Calculated properties

Task: estimate the HSE06 on r2SCAN geometries result for an In atom (neighbours O at 2.11, 2.13, 2.16, 2.17, 2.30 and 2.35 Å; nearest metal Zn at 3.06 Å; 4.73 Å from the defect) at an O vacancy holding one H (charge 0; as H on metal; the missing O was bonded to 2 In and 1 Ga; nearest metals Ga at 1.7 Å, In at 2.3 Å, In at 3.3 Å, Ga at 3.5 Å and Zn at 3.7 Å) in a-InGaZnO4 (cooling rate 270 K/ps) (remark: not checked against measurements; a learned potential made the glass; this method's Ga and In couplings were 30 to 70% too small in two measured radicals; the isotropic part lacks core polarization; this form is never the stable one in HSE06).
Answer: Fermi contact term for ¹¹⁵In 60.9 MHz, ¹¹⁵In A-tensor principal value (smallest by absolute value) 58.8 MHz, principal value of A(¹¹⁵In) with the second-largest magnitude 59.0 MHz and ¹¹⁵In A-tensor principal value (largest by absolute value) 64.7 MHz